Q: What does r²SCAN+rVV10 give for a free-standing GeO2(101) thin film (rutile, P42/mnm, 6 cation layers) (2×1 cell (46 Å²), 1 O on each side, each exchanged for 2 F) (remark: not checked against measurements; rough)?
A: The triplet–singlet energy difference (positive when the singlet is lower) is 3.9 eV.